DFT results

Calculations on an Al dopant on a Se site in AgSe$_2$NbO$_7$ [Cmcm, #63] (1/8 substitution) with MACE-MPA-0+D3(BJ) (machine-learned potential) yield an energy of substitution of -3.48 eV. Calculations on a Pd dopant on a Pt site in BaPtGe$_3$ [I4mm, #107] (1/5 substitution) with SCAN+rVV10 (remark: doubtful: it includes the strain energy of another functional's geometry) yield an energy of substitution of 0.63 eV. Calculations on a Zn dopant on a S site in gallium(II) sulfide [R$\bar{3}$m, #166] (1/14 substitution) with DFT (LDA) (remark: doubtful: it includes the strain energy of another functional's geometry) yield an energy of substitution of 4.00 eV. Calculations on a Zn dopant on an Al site in CaGa$_3$Al [I4mm, #107] (1/9 substitution) with DFT (r2SCAN) yield an energy of substitution of -0.24 eV. With DFT-PBEsol, we obtain for a Zn dopant on a Ni site (site 2 of 3) in Sr$_2$Ni$_4$Ga$_3$Sn [C222, #21] (1/12 substitution) an energy of substitution of 0.26 eV. Calculations on a Ta dopant on a W site (site 2 of 2) in W$_2$Mo$_7$Pt$_3$ [Pm, #6] (1/4 substitution) with AM05 (remark: doubtful: it includes the strain energy of another functional's geometry) yield an energy of substitution of -0.42 eV. With DFT (LDA), we obtain for Al substituting for Sc (site 3 of 3) in Sc5InN6 [P2/m] (1 in 10) (remark: doubtful: it includes the strain energy of another functional's geometry) an energy of substitution of 2.22 eV. With hybrid DFT (HSE06), we obtain for a Ge dopant on a C site in Sc$_4$C$_3$ [I$\bar{4}$3d, #220] (1/12 substitution) (remark: doubtful: it includes the strain energy of another functional's geometry) an energy of substitution of 1.21 eV. Calculations on a N dopant on a C site in Ni$_3$InC [R$\bar{3}$m, #166] (1/7 substitution) with MS1 (remark: doubtful: it includes the strain energy of another functional's geometry) yield an energy of substitution of -0.40 eV. Calculations on a Zn dopant on a Nb site (12-fold site) in Nb$_3$B$_2$ [P4/mbm, #127] (1/18 substitution) with BEEF-vdW (remark: doubtful: it includes the strain energy of another functional's geometry) yield an energy of substitution of 1.06 eV. Calculations on an As dopant on an O site (next to 1 Mg and 3 Nb) in Mg$_3$Nb$_6$O$_{11}$ [P$\bar{3}$m1, #164] (1/22 substitution) with hybrid DFT (HSE06) yield an energy of substitution of 6.24 eV. Calculations on a N dopant on an O site in caesium trifluoromethoxide [P2$_1$/c, #14] (1/4 substitution) with DFT (r2SCAN) yield an energy of substitution of 5.18 eV. With PET-MAD-S 1.6 (machine-learned potential), we obtain for a S dopant on a Te site (site 3 of 4) in Nb$_2$MoSe$_2$Te$_4$ [P3m1, #156] (1/16 substitution) (remark: doubtful: it includes the strain energy of another functional's geometry) an energy of substitution of -1.37 eV. Calculations on a Ge dopant on a Sb site (site 4 of 7) in InGa$_5$AlSb$_7$ [Cm, #8] (1/21 substitution) with DFT (LDA) (remark: doubtful: it includes the strain energy of another functional's geometry) yield an energy of substitution of 0.50 eV. With r²SCAN+D3(BJ)-ATM, we obtain for a Ge dopant on a Si site in gamma-YDS (1/8 substitution) (remark: doubtful: the cell isn't fully relaxed) an energy of substitution of 3.85 eV. With hybrid DFT (HSE06), we obtain for an As dopant on a Ge site (site 2 of 7) in Sn$_2$Si$_5$Ge$_7$ [P1, #1] (1/14 substitution) (remark: doubtful) an energy of substitution of 0.55 eV. With mBEEF, we obtain for an I dopant on a S site (site 1 of 2) in Pt$_2$SSe$_2$Te [Cm, #8] (1/6 substitution) (remark: doubtful: it includes the strain energy of another functional's geometry) an energy of substitution of 0.63 eV. Calculations on Fe substituting for Ni (12-fold site) in ZrNi5Si [P4/mmm] (1 in 20) with DFT-PBEsol yield an energy of substitution of 0.52 eV. With hybrid DFT (HSE06), we obtain for a Ca dopant on a Mg site (site 2 of 2) in Mg$_3$Sc$_9$O$_2$ [P$\bar{3}$m1, #164] (1/6 substitution) (remark: doubtful: it includes the strain energy of another functional's geometry) an energy of substitution of 1.92 eV. With SevenNet-0+D3(BJ) (machine-learned potential), we obtain for an In dopant on a Hg site in AgHg$_2$AlSe$_4$ [I$\bar{4}$2m, #121] (1/8 substitution) an energy of substitution of -0.75 eV. With rVV10, we obtain for a Bi dopant on a Te site (site 3 of 6) in MgHg$_2$Te$_3$ [P3m1, #156] (1/18 substitution) (remark: doubtful: it includes the strain energy of another functional's geometry) an energy of substitution of 1.33 eV. With DFT-PBEsol, we obtain for an Ag dopant on a Ru site in Ta$_2$RuCo$_5$ [Cmmm, #65] (1/4 substitution) an energy of substitution of 1.22 eV. Calculations on a Cl dopant on a S site in stannite-type copper zinc silicon sulfide (1/16 substitution) with r²SCAN+D3(BJ)-ATM (remark: doubtful: it includes the strain energy of another functional's geometry) yield an energy of substitution of 2.14 eV. With DFT (r2SCAN), we obtain for an In dopant on a Sc site (site 2 of 2) in Sc$_6$SiSe$_3$S$_2$ [C2/m, #12] (1/18 substitution) an energy of substitution of 3.53 eV. With WC, we obtain for a F dopant on an O site (site 2 of 2) in nine-layer rhombohedral barium ruthenate (1/18 substitution) (remark: doubtful: it includes the strain energy of another functional's geometry) an energy of substitution of -0.79 eV. Calculations on a Sn dopant on a Si site (site 5 of 8) in GeSi$_4$C$_2$ [Cm, #8] (1/24 substitution) with DFT-PBEsol yield an energy of substitution of 1.43 eV. Calculations on a Ru dopant on an Ag site in AgNCO [P2$_1$/m, #11] (1/8 substitution) with r²SCAN+rVV10 yield an energy of substitution of 2.48 eV. Calculations on a Ga dopant on an In site in Zr$_4$InN$_2$ [Cmcm, #63] (1/4 substitution) with DFT-PBEsol (remark: doubtful: it relaxed to a cell whose proportions differ from the given one's by over 8%) yield an energy of substitution of -0.88 eV. Calculations on a Sn dopant on a Sb site (next to 4 Al) in In$_2$Al$_3$As$_3$Sb$_2$ [Imm2, #44] (1/10 substitution) with DFT-PBEsol yield an energy of substitution of 1.20 eV. Calculations on a Sn dopant on a Bi site (8-fold site) in CaCuBi$_2$ [P4/nmm, #129] (1/16 substitution) with hybrid DFT (HSE06) yield an energy of substitution of 0.25 eV. Calculations on a Ge dopant on an Al site (site 4 of 4) in Ga$_4$Al$_4$As$_7$Sb [Cm, #8] (1/8 substitution) with DFT (LDA) (remark: doubtful: it includes the strain energy of another functional's geometry) yield an energy of substitution of 1.62 eV. With DFT-PBEsol, we obtain for a Co dopant on a Cu site in LaNi$_4$Cu [F$\bar{4}$3m, #216] (1/4 substitution) an energy of substitution of 1.00 eV.